| Crystal | Symmetry | Functional | Remark | Net magnetic moment [μB per atom] |
|---|---|---|---|---|
| LiLaNdSbO$_{6}$ | P$\bar{1}$, triclinic | r2SCAN | 4f moments left out | 0.0 |
| CdZnTe2 | I-42d | r2SCAN | - | 0.0 |
| Ir$_{24}$Zn$_{13}$Si$_{11}$ | P$\bar{3}$m1, trigonal | r2SCAN | - | 0.0 |
| Na$_{2}$O$_{2}$ | Cmce, orthorhombic | r2SCAN | - | 0.0 |